{"formula": "Ni6FeMn", "sg": "P4/mmm", "xc": "MEAM (force field)", "remark": "without LO-TO splitting", "highest phonon wavenumber at q = 0 (without LO–TO splitting) [cm⁻¹]": 306}
{"formula": "CdZnO2", "sg": "Pmc21", "case": "+2.25% biaxial strain in the (010) plane, other dimensions held", "xc": "DFT (PBEsol)", "remark": "without LO-TO splitting", "highest phonon wavenumber at q = 0 (without LO–TO splitting) [cm⁻¹]": 489}
{"formula": "NbZr2Hf2N5", "sg": "R-3m", "xc": "PET-OMat-S (machine-learned potential)", "remark": "without LO-TO splitting", "highest phonon wavenumber at q = 0 (without LO–TO splitting) [cm⁻¹]": 531}
{"formula": "LiSbSe2", "sg": "P3m1", "xc": "MACE-MPA-0 (machine-learned potential)", "remark": "without LO-TO splitting", "highest phonon wavenumber at q = 0 (without LO–TO splitting) [cm⁻¹]": 202}